First-principles data

## La-Mg-Ag compound LaMg4Ag2 (#65)
DFT-r2SCAN results
remark: metallic, and in good metals electrons carry most of the heat
Pugh's ratio B/G: 2.61
vl: 4.10 km s⁻¹
transverse sound velocity: 2.06 km s⁻¹
vm: 2.31 km s⁻¹
characteristic Debye temperature Θ: 240 K
lower limit of lattice thermal conductivity: 0.56 W m⁻¹ K⁻¹

## stannite-type Cu2MnGeTe4
r2SCAN+rVV10 results
Pugh's ratio B/G: 2.54
vl: 3.77 km s⁻¹
transverse sound velocity: 1.92 km s⁻¹
vm: 2.15 km s⁻¹
characteristic Debye temperature Θ: 212 K
lower limit of lattice thermal conductivity: 0.47 W m⁻¹ K⁻¹

## K2AuAs (Cmcm)
r2SCAN+rVV10 results
Pugh's ratio B/G: 2.09
vl: 2.88 km s⁻¹
transverse sound velocity: 1.56 km s⁻¹
vm: 1.74 km s⁻¹
characteristic Debye temperature Θ: 169 K
lower limit of lattice thermal conductivity: 0.36 W m⁻¹ K⁻¹

## Zr-Fe compound Zr5Fe (#12)
DFT-r2SCAN results
remark: metallic, and in good metals electrons carry most of the heat
Pugh's ratio B/G: 2.46
vl: 4.71 km s⁻¹
transverse sound velocity: 2.42 km s⁻¹
vm: 2.71 km s⁻¹
characteristic Debye temperature Θ: 292 K
lower limit of lattice thermal conductivity: 0.70 W m⁻¹ K⁻¹

## Y-Mg-Pt compound YMg3Pt (#11)
DFT-r2SCAN results
remark: metallic, and in good metals electrons carry most of the heat
Pugh's ratio B/G: 2.54
vl: 4.07 km s⁻¹
transverse sound velocity: 2.07 km s⁻¹
vm: 2.32 km s⁻¹
characteristic Debye temperature Θ: 245 K
lower limit of lattice thermal conductivity: 0.58 W m⁻¹ K⁻¹

## rubidium lanthanum fluoride RbLaF4 (#62)
DFT-r2SCAN results
Pugh's ratio B/G: 2.31
vl: 4.35 km s⁻¹
transverse sound velocity: 2.28 km s⁻¹
vm: 2.55 km s⁻¹
characteristic Debye temperature Θ: 296 K
lower limit of lattice thermal conductivity: 0.76 W m⁻¹ K⁻¹

## silver bismuth fluoride Ag3BiF6 (#14)
DFT-r2SCAN results
Pugh's ratio B/G: 6.36
vl: 2.87 km s⁻¹
transverse sound velocity: 1.03 km s⁻¹
vm: 1.17 km s⁻¹
characteristic Debye temperature Θ: 139 K
lower limit of lattice thermal conductivity: 0.43 W m⁻¹ K⁻¹

## C6H16N2O6 (P21)
r2SCAN+rVV10 results
Pugh's ratio B/G: 2.82
vl: 4.70 km s⁻¹
transverse sound velocity: 2.31 km s⁻¹
vm: 2.59 km s⁻¹
characteristic Debye temperature Θ: 386 K
lower limit of lattice thermal conductivity: 1.3 W m⁻¹ K⁻¹

## vanadium manganese silicide V4MnSi3 (#140)
DFT-r2SCAN results
remark: metallic, and in good metals electrons carry most of the heat
Pugh's ratio B/G: 1.51
vl: 7.94 km s⁻¹
transverse sound velocity: 4.71 km s⁻¹
vm: 5.21 km s⁻¹
characteristic Debye temperature Θ: 666 K
lower limit of lattice thermal conductivity: 1.8 W m⁻¹ K⁻¹

## magnesium nickel palladium nitride MgNi2PdN (#123)
DFT-r2SCAN results
remark: metallic, and in good metals electrons carry most of the heat
Pugh's ratio B/G: 2.57
vl: 5.88 km s⁻¹
transverse sound velocity: 2.98 km s⁻¹
vm: 3.34 km s⁻¹
characteristic Debye temperature Θ: 439 K
lower limit of lattice thermal conductivity: 1.3 W m⁻¹ K⁻¹

## monazite-type NdAsO4
DFT-r2SCAN results
Pugh's ratio B/G: 2.16
vl: 5.63 km s⁻¹
transverse sound velocity: 3.01 km s⁻¹
vm: 3.37 km s⁻¹
characteristic Debye temperature Θ: 423 K
lower limit of lattice thermal conductivity: 1.2 W m⁻¹ K⁻¹

## calcium manganese nitride Ca3MnN3 (#176)
DFT-r2SCAN results
Pugh's ratio B/G: 1.76
vl: 6.89 km s⁻¹
transverse sound velocity: 3.92 km s⁻¹
vm: 4.36 km s⁻¹
characteristic Debye temperature Θ: 516 K
lower limit of lattice thermal conductivity: 1.3 W m⁻¹ K⁻¹

## Ca-Y-Mg-Al compound CaYMgAl (#216)
DFT-r2SCAN results
remark: metallic, and in good metals electrons carry most of the heat
Pugh's ratio B/G: 1.42
vl: 5.53 km s⁻¹
transverse sound velocity: 3.33 km s⁻¹
vm: 3.69 km s⁻¹
characteristic Debye temperature Θ: 370 K
lower limit of lattice thermal conductivity: 0.77 W m⁻¹ K⁻¹

## CoP4O12 (P-1)
r2SCAN+U results
Pugh's ratio B/G: 0.66
vl: 4.02 km s⁻¹
transverse sound velocity: 2.85 km s⁻¹
vm: 3.09 km s⁻¹
characteristic Debye temperature Θ: 387 K
lower limit of lattice thermal conductivity: 0.96 W m⁻¹ K⁻¹

## Co-Ni-Rh compound Co2NiRh (#119)
DFT-r2SCAN results
remark: metallic, and in good metals electrons carry most of the heat
Pugh's ratio B/G: 2.33
vl: 5.91 km s⁻¹
transverse sound velocity: 3.09 km s⁻¹
vm: 3.45 km s⁻¹
characteristic Debye temperature Θ: 453 K
lower limit of lattice thermal conductivity: 1.3 W m⁻¹ K⁻¹

## Pt-Ga-Sn compound Pt7Ga2Sn (#139)
DFT-r2SCAN results
remark: metallic, and in good metals electrons carry most of the heat
Pugh's ratio B/G: 3.45
vl: 4.12 km s⁻¹
transverse sound velocity: 1.88 km s⁻¹
vm: 2.12 km s⁻¹
characteristic Debye temperature Θ: 249 K
lower limit of lattice thermal conductivity: 0.68 W m⁻¹ K⁻¹

## cesium vanadium chloride Cs3V2Cl9 (#194)
r2SCAN+U+rVV10 results
Pugh's ratio B/G: 1.93
vl: 2.86 km s⁻¹
transverse sound velocity: 1.58 km s⁻¹
vm: 1.76 km s⁻¹
characteristic Debye temperature Θ: 172 K
lower limit of lattice thermal conductivity: 0.36 W m⁻¹ K⁻¹

## W-Mn compound W4Mn (#87)
DFT-r2SCAN results
remark: metallic, and in good metals electrons carry most of the heat
Pugh's ratio B/G: 2.22
vl: 4.85 km s⁻¹
transverse sound velocity: 2.57 km s⁻¹
vm: 2.87 km s⁻¹
characteristic Debye temperature Θ: 344 K
lower limit of lattice thermal conductivity: 0.90 W m⁻¹ K⁻¹

## Ba-Mg-Sn compound Ba3Mg4Sn4 (#71)
DFT-r2SCAN results
remark: metallic, and in good metals electrons carry most of the heat
Pugh's ratio B/G: 1.25
vl: 4.05 km s⁻¹
transverse sound velocity: 2.52 km s⁻¹
vm: 2.78 km s⁻¹
characteristic Debye temperature Θ: 264 K
lower limit of lattice thermal conductivity: 0.52 W m⁻¹ K⁻¹

## yttrium carbide Y3C4 (#128)
DFT-r2SCAN results
remark: metallic, and in good metals electrons carry most of the heat
Pugh's ratio B/G: 1.59
vl: 6.66 km s⁻¹
transverse sound velocity: 3.90 km s⁻¹
vm: 4.32 km s⁻¹
characteristic Debye temperature Θ: 521 K
lower limit of lattice thermal conductivity: 1.3 W m⁻¹ K⁻¹

## Fe-Co-Pd compound FeCoPd4 (#123)
DFT-r2SCAN results
remark: metallic, and in good metals electrons carry most of the heat
Pugh's ratio B/G: 2.65
vl: 4.94 km s⁻¹
transverse sound velocity: 2.47 km s⁻¹
vm: 2.77 km s⁻¹
characteristic Debye temperature Θ: 343 K
lower limit of lattice thermal conductivity: 0.95 W m⁻¹ K⁻¹

## scandium hafnium tantalum carbide ScHfTa2C4 (#10)
DFT-r2SCAN results
remark: metallic, and in good metals electrons carry most of the heat
Pugh's ratio B/G: 1.27
vl: 7.02 km s⁻¹
transverse sound velocity: 4.35 km s⁻¹
vm: 4.80 km s⁻¹
characteristic Debye temperature Θ: 630 K
lower limit of lattice thermal conductivity: 1.7 W m⁻¹ K⁻¹

## calcium hafnium tin nitride Ca2HfSnN4 (#10)
DFT-r2SCAN results
Pugh's ratio B/G: 1.43
vl: 6.84 km s⁻¹
transverse sound velocity: 4.12 km s⁻¹
vm: 4.55 km s⁻¹
characteristic Debye temperature Θ: 575 K
lower limit of lattice thermal conductivity: 1.5 W m⁻¹ K⁻¹

## La2TiIr4Ga3 (P-4m2)
DFT-r2SCAN results
remark: metallic, and in good metals electrons carry most of the heat
Pugh's ratio B/G: 3.68
vl: 4.12 km s⁻¹
transverse sound velocity: 1.84 km s⁻¹
vm: 2.08 km s⁻¹
characteristic Debye temperature Θ: 231 K
lower limit of lattice thermal conductivity: 0.61 W m⁻¹ K⁻¹